First-principles data

Calculations on Ni3Al9Si (#194) with r²SCAN yield an energy of formation of -0.3 eV/atom.

With r²SCAN, we obtain for Mg5CuAg6 (#71) a states at the Fermi level per eV per atom of its element (Cu 3d) of 0.079 and a states at the Fermi level per eV per atom of its element (Ag 4d) of 0.029.

Calculations on ScIrSn (P63/mmc) with r²SCAN yield an electrons per atom (filled shells, Sc 3d) of 1.9, a band centre from the Fermi level (filled shells, Sc 3d) of -2.44 eV, an electrons per atom (filled shells, Ir 5d) of 8.2, a band centre from the Fermi level (filled shells, Ir 5d) of -2.67 eV, an electrons per atom (filled shells, Sn 5s) of 1.4 and a band centre from the Fermi level (filled shells, Sn 5s) of -8.43 eV.

Calculations on AgPtTe4 (#12) with r2SCAN+rVV10 yield a colour CIELAB (L*) of 88, a colour CIELAB (a*) of -1, a colour CIELAB (b*) of 4 and a colour CIELAB (C*) of 4.

Calculations on Li3CrV2Se6 (#12) with r²SCAN yield a field gradient Vzz (Cr) of 1.85 ×10²¹ V/m², a field gradient's asymmetry (Cr) of 0.69, a quadrupole coupling size (Cr) of 6.72 MHz, a highest NQR line (Cr) of 3.62 MHz, a field gradient Vzz (V) of -2.49 ×10²¹ V/m² and a field gradient's asymmetry (V) of 0.49.

With r²SCAN, we obtain for LiTl3Zr2S6 (#12) a hole mass (at 3° from the normal to the ab plane) of 0.17 m_e, a hole mass (at 3° from a) of 0.70 m_e and a hole mass (along b) of 0.73 m_e.

Calculations on Mg4AuSn (#62) with r²SCAN yield a plasma frequency of 4.65 eV, a rms Fermi velocity of 7.12 ×10⁵ m/s, a resistivity times mean free path of 17.7 ×10⁻¹⁶ Ω m², a lowest plasma frequency of 3.77 eV, a highest plasma frequency of 5.90 eV and a resistivity times mean free path along best axis of 12.6 ×10⁻¹⁶ Ω m².

With r²SCAN, we obtain for SrCuSn2 (#63) a computed band gap of 0.0 eV.

Calculations on CaWON2 (#1) with r2SCAN shifted to the HSE06 gap yield a refractive index at long wavelengths of 2.91, an electronic permittivity of 8.47, a refractive index at 589 nm of 3.50, a birefringence at long wavelengths of 0.239, a birefringence at 589 nm of 0.731 and an onset of direct absorption at 1 per μm of 1.84 eV.

Calculations on AgPuI4 (#10) with r2SCAN+rVV10 yield a sizes of spin moments (with spin-orbit coupling, Pu) of 4.74 μB.

With r2SCAN+U, we obtain for GeV(BO3)2 (#148) a distance to the next valence band of its spin of 0.17 eV.

With r²SCAN, we obtain for La8FePd2 (C2/m) a states at the Fermi level of 0.90 per eV per atom.

Calculations on Sr4Ir2In3 (#12) with r²SCAN yield a reflectance (450 nm) of 44 %, a reflectance (550 nm) of 48 %, a reflectance (633 nm) of 54 % and a reflectance (650 nm) of 55 %.

With r²SCAN, we obtain for K3(SeO4)F (#140) an electron density of states mass of 0.66 m_e, an effective density of conduction states at 300 K of 1.3e+19 per cm³, a distance to the next conduction band of 1.12 eV, a hole mass of 3.9 m_e, a hole density of states mass of 9.5 m_e and an effective density of valence states at 300 K of 7.4e+20 per cm³.

Calculations on ScPSe2S2 (#2) with r2SCAN+rVV10 yield a band centre from the valence band top (filled shells, S 3p) of -2.60 eV.

With r²SCAN, we obtain for CdAl4As4S (#160) a distance to the next valence band of 0.00 eV.

With r2SCAN+rVV10 shifted to the HSE06 gap, we obtain for K2BaBr6 (P-1) a refractive index at long wavelengths of 2.02, an electronic permittivity of 4.06, a refractive index at 589 nm of 2.22, a birefringence at long wavelengths of 0.798, a birefringence at 589 nm of 1.205 and an onset of direct absorption at 1 per μm of 3.07 eV.

Calculations on VWO4 (#33) with r2SCAN+U yield a sizes of spin moments (with spin-orbit coupling, V) of 1.52 μB, a sizes of spin moments (with spin-orbit coupling, W) of 0.49 μB and a net spin moment (with spin-orbit coupling) of 2.98 μB per formula unit.

Calculations on Sc6TiSe8 (#225) with r²SCAN yield a volume of 21 Å³/atom.

With r²SCAN, we obtain for NaAl11O17 (#160) an electron density of states mass of 0.46 m_e, an effective density of conduction states at 300 K of 7.8e+18 per cm³, a distance to the next conduction band of 1.37 eV, a hole mass of 19 m_e, a hole density of states mass of 20 m_e and an effective density of valence states at 300 K of 2.2e+21 per cm³.

With r²SCAN, we obtain for Ni4Rh4Pt (#139) a states at the Fermi level of 0.79 per eV per atom.

With r2SCAN+rVV10, we obtain for ThH2Br2 (#166) a quadrupole coupling size (H) of 0.037 MHz, a highest NQR line (H) of 0.028 MHz, a field gradient Vzz (Br) of 2.95 ×10²¹ V/m², a field gradient's asymmetry (Br) of 0.00, a quadrupole coupling size (Br) of 22.0 MHz and a highest NQR line (Br) of 11.0 MHz.

With r²SCAN, we obtain for La2Co2Ga (#71) (remark: With all its spins parallel, the crystal lies 48 meV per spin above this order in r2SCAN, which is far less than in the model. So its spins don't follow the model, and none of these values can be relied on) a mean spins with what they induce (Co) of 0.74 μB.

Calculations on Mg8Ga2Sn (#12) with r²SCAN yield an elastic constant (C44) of 20.9 GPa, an elastic constant (C55) of 14.6 GPa, an elastic constant (C66) of 20.3 GPa, an elastic constant (C15) of -12.0 GPa, an elastic constant (C25) of 3.9 GPa and an elastic constant (C35) of -4.0 GPa.

Calculations on CaRuAs2 (#129) with r²SCAN yield an electrons per atom (filled shells, Ru 4d) of 7.6, a band centre from the Fermi level (filled shells, Ru 4d) of -2.49 eV, an electrons per atom (filled shells, As 4s) of 1.7, a band centre from the Fermi level (filled shells, As 4s) of -10.99 eV, an electrons per atom (filled shells, As 4p) of 3.7 and a band centre from the Fermi level (filled shells, As 4p) of -3.21 eV.

Calculations on Cs2Bi2SnS6 (C2/m) with r2SCAN shifted to the HSE06 gap + spin-orbit coupling yield a computed onset above band gap of 0.36 eV, an onset of direct absorption at 10 per μm of 2.61 eV, a direct absorption at 589 nm of 0.71 per μm and an efficiency of an ideal solar cell 0.5 μm thick by direct absorption of 17.0 %.

With r2SCAN + spin-orbit coupling, we obtain for KNaMoO2F4 (P4/nmm) a valence spin splitting of 0.00 meV, a valence spin splitting coefficient α of 0.00 eV Å, a conduction spin splitting of 0.00 meV and a conduction spin splitting coefficient α of 0.00 eV Å.

Calculations on Ba2TiMoO6 (#139) with r2SCAN+U yield an energy of formation of -3.0 eV/atom.

With r2SCAN+U shifted to the HSE06 gap, we obtain for VW3(PO4)6 (#1) a computed onset above band gap of 0.12 eV, an onset of direct absorption at 10 per μm of 4.24 eV, a direct absorption at 589 nm of 4.3 per μm and an efficiency of an ideal solar cell 0.5 μm thick by direct absorption of 24.5 %.

With r²SCAN, we obtain for AgZn2WO6 (#12) an elastic constant (C46) of -20.4 GPa.

Calculations on K2NaCdCl5 (#36) with r2SCAN+rVV10 shifted to the HSE06 gap yield a refractive index at long wavelengths of 1.65, an electronic permittivity of 2.73, a refractive index at 589 nm of 1.68, a birefringence at long wavelengths of 0.021, a birefringence at 589 nm of 0.022 and a Abbe number of 42.

Calculations on CsSb(PO4)2 (#147) with r²SCAN yield a hole mass (in the ab plane) of 6.6 m_e and a hole mass (along c) of 2.4 m_e.